Task: estimate the PBEsol result for a neutral Ce-on-Fe antisite in CeFeSi [P4/nmm] (24-atom cell).
Answer: mean outward shift of the defect site's first shell of neighbours 0.360 Å and largest shift of a host atom 0.364 Å

Task: estimate the BEEF-vdW result for rhombohedral Ga4N3P(11-20) surface [R3m, No. 160] (6.7-Å-thick slab).
Answer: ionization potential 5.5 eV

Task: estimate the rev-vdW-DF2 result for a neutral In-on-Au antisite in Au2Cu3InSn6 [R-3] (24-atom cell, from the pure elements) (remark: doubtful: it includes the strain energy of another functional's geometry).
Answer: defect formation energy 0.9 eV

Task: estimate the rVV10 result for a sheet of MoSeTe [Pnnm] (3 layers).
Answer: cleavage energy 0.5 J/m²

Task: estimate the HSE06 result for hexagonal MgGa(11-20) surface [P-6m2, No. 187] (7.9-Å-thick slab).
Answer: density of states within about 0.2 eV of the Fermi level 0.333 states/eV per atom

Task: estimate the HSE06 result for Pb at the Au position in monoclinic RbKAuP [P21/m, No. 11] (1 out of 8) (remark: doubtful: it includes the strain energy of another functional's geometry).
Answer: substitution energy 2.0 eV

Q: What does PBEsol give for zinc-blende cadmium sulphide?
A: The lattice constant a is 5.824 Å.
When CdS (F-43m) is measured, a = 5.83 Å (zincblende, 300 K).

Q: What does vdW-DF-C09 give for a neutral Au vacancy (site 2 of 4) in monoclinic Au8Cu4Bi [C2/m, No. 12] (26-site supercell)?
A: The density of states within about 0.4 eV of the Fermi level is 0.352 states/eV per atom.

Q: What does rMS-RPBEl give for orthorhombic Ca2Y4Ag3 [Amm2, No. 38] (remark: doubtful: it includes the strain energy of another functional's geometry)?
A: The energy of mixing from Ca2Ag and Y2Ag in the P-62m structure is 75.16 meV/atom.

Task: estimate the PBEsol result for the (110) surface of Sc5Co4Sn [P4/mmm] (8.7 Å film).
Answer: calculated band gap 0.0 eV

Task: estimate the GAM result for orthorhombic Ag2HgGeSe2Te2(110) surface [Fmm2, No. 42] (12.3-Å-thick slab) (remark: doubtful: it includes the strain energy of another functional's geometry).
Answer: surface energy 0.3 J/m²

Task: estimate the MS-PBEl result for hexagonal NbPtGe(11-20) surface [P-6m2, No. 187] (8.6-Å-thick slab) (remark: doubtful: it includes the strain energy of another functional's geometry).
Answer: surface energy 1.6 J/m²

Q: What does r2SCAN+rVV10 give for triclinic MoOICl3 [P1, No. 1]?
A: The volume is 25 Å³ per atom.

Task: estimate the SevenNet-l3i5 (machine-learned potential) result for rhombohedral Al4Zr2TiO12 [R-3, No. 148].
Answer: shear modulus (Hill average) 104.7 GPa, Young's modulus (Hill average) 269.2 GPa, elastic constant C11 364.8 GPa, elastic constant C12 161.7 GPa, elastic constant C13 130.5 GPa and elastic constant C33 313.4 GPa

Task: estimate the r2SCAN result for the (100) surface of BaCaZnP2 [Cmc21] (6.3 Å film).
Answer: ionization potential 3.5 eV

Task: estimate the HSE06 result for rhombohedral Ag2Cu2In(10-11) surface [R-3m, No. 166] (10.0-Å-thick slab).
Answer: calculated band gap 0.0 eV

Q: What does HSE06 give for tetragonal HfAuAg(110) surface [P4/mmm, No. 123] (5.0-Å-thick slab)?
A: The density of states within about 0.2 eV of the Fermi level is 0.289 states/eV per atom.

Q: What does PBEsol give for In at the vanadium position in monoclinic Ba2VS4 [P21/m, No. 11] (1 out of 4)?
A: The substitution energy is 0.8 eV.

Task: estimate the PBEsol result for the (11-20) surface of CsTiO6I [P312] (10.4 Å film).
Answer: electron affinity 5.5 eV

Task: estimate the r2SCAN result for the (010) surface of Sr2ZnAl3 [Cm] (4.7 Å film).
Answer: surface energy 0.9 J/m²

Q: What does r2SCAN give for cubic RuCo2Al(110) surface [Fm-3m, No. 225] (4.1-Å-thick slab)?
A: The net moment is 1.2 μB per atom.

Q: What does SCAN+rVV10 give for trigonal potassium chromium disulfide(10-10) surface [P-3m1, No. 164] (6.2-Å-thick slab)?
A: The electron affinity is 3.8 eV.

Q: What does MACE-MPA-0 (machine-learned potential) give for HgSn3SbAs [P21/m]?
A: The bulk modulus is 33 GPa.

Q: What does N12-SX give for rhombohedral ordered Rb2Se0.5Te0.5(11-20) surface [R-3m, No. 166] (8.7-Å-thick slab)?
A: The electron affinity is 1.5 eV.